MgO4 [P2/m] by DFT (PBEsol) (remark: doubtful: a missing or small moment may come from starting with too little spin, or none) -> formation energy -0.8 eV per atom
CaWSe4 [I41/a] by DFT (PBEsol) -> formation energy -0.6 eV per atom
Ti6IrS2 [P-62m] by DFT (PBEsol) -> formation energy -0.9 eV per atom
Fr3RbK2Bi2 [P3m1] by PET-MAD-S 1.6 (machine-learned potential) -> formation energy -0.5 eV per atom
NbSiSe [P4/nmm] by HSE06 hybrid DFT (remark: doubtful: it includes the strain energy of another functional's geometry) -> formation energy -0.8 eV per atom
Co6BSn2 [P-62m] by r2SCAN meta-GGA (remark: doubtful) -> formation energy 0.1 eV per atom
WInCl6 [F-43m] by DFT (PBEsol) -> formation energy -0.9 eV per atom
Ti3Si [Cmcm] by BEEF-vdW (remark: doubtful: it includes the strain energy of another functional's geometry) -> formation energy -0.5 eV per atom
Ti4Ru2NiAl9 [P4mm] by optB86b-vdW (remark: doubtful: it includes the strain energy of another functional's geometry) -> formation energy -0.4 eV per atom
Ni2PdAgIn2 [Amm2] by revTPSS (remark: doubtful: it includes the strain energy of another functional's geometry) -> formation energy 0.0 eV per atom
AgRu7 [Fm-3m] by optB86b-vdW (remark: doubtful: it includes the strain energy of another functional's geometry) -> formation energy 0.4 eV per atom
CoNiSi2 [P21] by WC (remark: doubtful: it includes the strain energy of another functional's geometry) -> formation energy -0.6 eV per atom
CeSb5 [C2/m] by PET-OMat-S (machine-learned potential) -> formation energy -0.3 eV per atom
Mg2CrN3 [C2/c] by r2SCAN meta-GGA -> formation energy -0.8 eV per atom
Cu2InSn [Pmmn], started as P21/m by HSE06 hybrid DFT (remark: doubtful: it includes the strain energy of another functional's geometry) -> formation energy 0.0 eV per atom
TeSO4 [C2/c] by SevenNet-l3i5+D3(BJ) (machine-learned potential) -> formation energy -1.0 eV per atom
Pb3FeNb2O9 [P-3m1] by HSE06 hybrid DFT (remark: doubtful: it includes the strain energy of another functional's geometry) -> formation energy -1.9 eV per atom
CaTaNO2 [P4/mmm] by DFT (PBEsol) -> formation energy -2.4 eV per atom
K2TaNbO6 [P4/mmm] by HSE06 hybrid DFT (remark: doubtful: it includes the strain energy of another functional's geometry) -> formation energy -2.7 eV per atom
InGa5AsSb5 [P3m1] by WC (remark: doubtful: it includes the strain energy of another functional's geometry) -> formation energy -0.1 eV per atom
MoRu2Zn [Fm-3m] by vdW-DF3-opt1 -> formation energy -0.1 eV per atom
BaSnCl4 [P4/mmm] by HSE06 hybrid DFT -> formation energy -1.8 eV per atom
ordered W0.5Mo0.5Pt [P4/mmm] by HSE06 hybrid DFT (remark: doubtful: it includes the strain energy of another functional's geometry) -> formation energy -0.2 eV per atom
Sn6Ge5Pb [P3m1] by rSCAN (remark: doubtful: it includes the strain energy of another functional's geometry) -> formation energy 0.2 eV per atom